K2NH2 (C2), (112) surface | r2SCAN+rVV10 (remark: perhaps lowered by a distortion) | surface formation energy: 0.14 J/m^2
PtGe3O8 (C2/m), (100) facet | DFT-r2SCAN | surface formation energy: 1.48 J/m^2
Zr2Te (P4/nmm), (001) facet | DFT-r2SCAN | surface formation energy: 0.09 J/m^2
Th3Ni3Sb4 (I-43d), (110) facet, another termination, nonmagnetic calculation | DFT-r2SCAN (remark: may be polar) | surface formation energy: 1.47 J/m^2
SiO2 (R-3c), (01-12) surface | DFT-r2SCAN | surface formation energy: 1.03 J/m^2; vs observed: SiO2 (phase not stated): mean surface energy 0.287 J/m² (surface free energy in vacuo)
Li2NH (Pnma), (100) surface | DFT-r2SCAN | surface formation energy: 0.42 J/m^2
Cs24Sn7As2Te23 (P1), (210) facet | DFT-r2SCAN (remark: may be polar) | surface formation energy: 0.21 J/m^2
B2AsP (Pna21), (110) facet | DFT-r2SCAN | surface formation energy: 1.46 J/m^2
Li2Te2O5 (P21), (100) surface | DFT-r2SCAN | surface formation energy: 0.30 J/m^2
TiNb15Co16Ge12Si4 (Pm), (100) facet | DFT-r2SCAN | surface formation energy: 2.47 J/m^2
HfZrC (P3m1), (01-13) surface | DFT-r2SCAN | surface formation energy: 1.95 J/m^2
Zr3H5 (C2/m), (010) facet | DFT-r2SCAN | surface formation energy: 1.52 J/m^2
Li2Cu2HgZnSn2S8 (P-4), (110) facet | DFT-r2SCAN (remark: may be polar) | surface formation energy: 0.58 J/m^2
TaPt2 (Cmcm), (001) facet | DFT-r2SCAN | surface formation energy: 1.96 J/m^2
TiSi2O6 (P43212), (103) surface | DFT-r2SCAN | surface formation energy: 1.42 J/m^2
Co2Ga2GeAs (R3m), (11-23) facet, non-spin-polarized | DFT-r2SCAN | surface formation energy: 1.07 J/m^2
CdAs2O6 (P-31m), (2-1-12) surface | DFT-r2SCAN | surface formation energy: 1.01 J/m^2
BaCu3PaSe5 (C2/m), (100) facet | DFT-r2SCAN (remark: may be polar) | surface formation energy: 0.41 J/m^2
Hf (Im-3m), (110) surface | DFT-r2SCAN (remark: perhaps lowered by a distortion) | surface formation energy: 1.81 J/m^2
Ni2Ga2Al (P-3m1), (01-11) facet, non-spin-polarized | DFT-PBEsol | surface formation energy: 1.61 J/m^2
NbV3Re4 (I4/mmm), (116) facet | DFT-r2SCAN | surface formation energy: 3.58 J/m^2
Tl4TiO4 (I-4), (100) facet | r2SCAN+rVV10 | surface formation energy: 0.30 J/m^2
TlFeO3 (Pnma), (121) surface | r2SCAN+U | surface formation energy: 1.02 J/m^2
HgBe4S5 (I-4), (310) surface | r2SCAN+rVV10 | surface formation energy: 0.86 J/m^2
Ti2Ru3Ga2 (I4/mmm), (001) facet | DFT-r2SCAN | surface formation energy: 1.28 J/m^2
Sr2CaF6 (P3112), (2-1-12) facet | r2SCAN+rVV10 | surface formation energy: 0.65 J/m^2
Sm2O3 (P-3m1), (0001) facet | DFT-r2SCAN | surface formation energy: 0.97 J/m^2
spinel MgSc2Se4 (Fd-3m), (111) facet | DFT-r2SCAN | surface formation energy: 0.72 J/m^2
Y4Pt9Al24 (C2/m), (010) facet | DFT-r2SCAN | surface formation energy: 1.65 J/m^2
Al3C (R-3m), (0001) surface | DFT-r2SCAN | surface formation energy: 1.65 J/m^2
Cu3Ga5As2Te6 (I-43m), (321) surface | r2SCAN+rVV10 (remark: may be polar) | surface formation energy: 0.74 J/m^2
Li2Rh3Sn (P-3m1), (01-11) facet | r2SCAN+rVV10 | surface formation energy: 1.79 J/m^2